the first transition state in the aqueous cleavage of the Si-Ge bond of Si(OH)F2-GeH3 (a cluster model of SiGe) by HF (3 further explicit waters, etchant at 1 mol/L, associative path; at this point: Si-F forms and 2 H transfers) was studied in B3LYP-D4/C-PCM, where its Si(central)–Ge(leaving) bond length equals 2.372 Å, its imaginary frequency magnitude equals 204 cm^-1, its incipient Si–F bond length equals 2.286 Å and its angle between the forming bond and the leaving-group bond equals 79 °. Within B3LYP-D4/C-PCM, the third transition state in the aqueous cleavage of the Si-Ge bond of Si(OH)-Ge at a corner of a ten-atom cage cut from silicon and capped with H, as on a (111) face, with Si elsewhere (a cluster model of SiGe) by HF2⁻ (3 further explicit waters, etchant at 1 mol/L, associative path; at this point: H transfer) is found to have a Si(central)–Ge(leaving) bond length of 3.968 Å and an imaginary frequency magnitude of 1413 cm^-1. the fourth transition state in the aqueous cleavage of the Si-Ge bond of SiF3-Ge(SiH3)3 (a cluster model of SiGe) by F⁻ (3 further explicit waters, etchant at 1 mol/L, associative path; at this point: H transfer) was studied in B3LYP-D4/C-PCM, where its Si(central)–Ge(leaving) bond length equals 5.270 Å and its imaginary frequency magnitude equals 364 cm^-1. the Si(GeH3)(OH)2-GeH3 cluster model of SiGe in the second intermediate state of silicon–germanium bond scission by OH⁻ in water (1 further explicit water, etchant at 1 mol/L, associative path; at this point: with the bond broken and a new group on the center) was studied in B3LYP-D4/C-PCM, where its Si(central)–Ge(leaving) bond length equals 4.128 Å. Within B3LYP-D4/C-PCM, the second transition state in the aqueous oxidation of the Si-Ge bond of Si(GeH3)(OH)F-GeH3 (a cluster model of SiGe) by peracetic acid (3 further explicit waters, etchant at 1 mol/L, multistep oxidation; at this point: Ge-O forms, Si-Ge breaks and O-O breaks) is found to have a Si(central)–Ge(leaving) bond length of 2.486 Å and an imaginary frequency magnitude of 463 cm^-1. Within B3LYP-D4/C-PCM, the first intermediate in the aqueous cleavage of the Si-Ge bond of SiH2(GeH3)-GeH3 (a cluster model of SiGe) by OH⁻ (4 further explicit waters, etchant at 1 mol/L, associative path; at this point: adduct) is found to have a Si(central)–Ge(leaving) bond length of 2.674 Å, a Si-O bond length (entering group) of 1.820 Å and a bond angle between the newly attached and departing groups of 175 °. the 1st intermediate of Si-Ge cleavage by aq. HF2⁻ (SiF3-Ge(SiH3)3, cluster model for SiGe) (3 further explicit waters, etchant at 1 mol/L, associative path; at this point: adduct) was studied in B3LYP-D4/C-PCM, where its Si(central)–Ge(leaving) bond length equals 2.393 Å. the 1st intermediate of Si-Ge cleavage by aq. HF2⁻ (Si(GeH3)(OH)F-GeH3, cluster model for SiGe) (3 further explicit waters, etchant at 1 mol/L, associative path; at this point: adduct) was studied in B3LYP-D4/C-PCM, where its Si(central)–Ge(leaving) bond length equals 2.403 Å.